Cs$_{3}$SO$_{4}$H [P$\bar{4}$3m], +2% strain along [111], no Poisson relaxation; r²SCAN; effective mass of electrons 0.54 m0
In$_{3}$La$_{6}$PSe$_{2}$ [C2/m]; r²SCAN; DOS near E$_{F}$ (about ±0.4 eV) 0.619 states/eV per atom; Hill shear modulus 25.72 GPa; modulus of elasticity (Hill average) 66.75 GPa; Poisson's ratio ν$_{H}$ in the Hill approximation 0.297; isotropic aggregate V$_{P}$ 3.862 km s⁻¹; v$_{t}$ (polycrystal) 2.073 km s⁻¹
SnAl$_{2}$MgO$_{6}$ [P$\bar{3}$m1], at 1.5 GPa; SCAN+rVV10; cell volume per atom 10.8 Å3/atom
AgSb$_{2}$PSe$_{2}$ [I$\bar{4}$m2]; PBEsol+D3(BJ); DOS near E$_{F}$ (about ±0.2 eV) 0.419 states/eV per atom
Ni$_{2}$PdCo$_{5}$ [R3m]; EAM (force field); cell volume per atom 11.7 Å3/atom
Ga$_{2}$PbTe$_{4}$ [Cccm]; r²SCAN; cell volume per atom 32.8 Å3/atom
Ti$_{2}$ZrSr$_{3}$O$_{9}$ [P$\bar{3}$m1]; rigid-ion Morse (force field); cell volume per atom 12.8 Å3/atom
Pd$_{5}$Mn [Amm2]; PET-OMat-S (machine-learned potential); lowest zone-center optical phonon frequency (negative if imaginary) 66.91 cm⁻¹